formula, space group, system, functional, result
TlCu3O6, Cmmm, -, r2SCAN+U, max. AM spin splitting 0.38 eV; mean altermagnetic band splitting 0.059 eV; stabilization energy of the best altermagnetic state over the best non-altermagnetic state 14.5 meV per magnetic atom
Li2Mn2GeO5, Imm2, -, r2SCAN, calculated bandgap 0.27 eV
IrCoMn6, "I4/mmm, no. 139", -, r2SCAN, B0 112 GPa
MnPoO3, "Pnma, no. 62", start: HSE06, spin-polarised G₀W₀@HSE06, HSE06+G0W0 offset of the lowest empty d level above the conduction band minimum 2.80 eV
NiHfAs2, "R-3m, no. 166", -, r2SCAN+rVV10, average volume per atom 16.7 Å3/atom
Mn5SiO12, "P-1, no. 2", -, r2SCAN+U, mass density 5.08 g/cm^3; decomposition energy ΔEd (compound minus competing phases) 29 meV per atom
Ga2SiTe5, "P21, no. 4", -, r2SCAN+rVV10, mass density 5.32 g/cm^3; decomposition energy ΔEd (compound minus competing phases) 33 meV per atom; atomization energy per atom 3.16 eV atom⁻¹
Ba2BiCoO5, P21, -, r2SCAN+U, mass density 6.81 g/cm^3; decomposition energy ΔEd (compound minus competing phases) 21 meV per atom
Y2BaTe4, "C2/m, no. 12", -, HSE06, calculated Eg^dir 1.77 eV; calculated band gap with SOC 1.34 eV
LuFe4P2, P42/mnm, -, r2SCAN, mass density 8.10 g/cm^3; decomposition energy ΔEd (compound minus competing phases) 34 meV per atom; atomization energy per atom 4.88 eV atom⁻¹; electronic density of states at the Fermi level N(EF) 0.54 per eV per atom
Mg2Bi2PbAg2Ba2Te6, "R-3m, no. 166", -, r2SCAN+rVV10, enthalpy of formation -0.86 eV atom⁻¹
MoCuO4-III, -, -, r2SCAN+U, modulus of elasticity in shear 54 GPa; Young's modulus of elasticity 139 GPa
Ti3VC4, Cmmm, -, r2SCAN, modulus of elasticity in shear 207 GPa; Young's modulus of elasticity 498 GPa
VCrOI2, "P42/mmc, no. 131", -, r2SCAN, modulus of elasticity in shear 13 GPa; Young's modulus of elasticity 34 GPa
SnHf2O5, "R3m, no. 160", -, r2SCAN+rVV10, average volume per atom 12.8 Å3/atom
Al3MnTi12, "P-6m2, no. 187", -, r2SCAN, average volume per atom 16.6 Å3/atom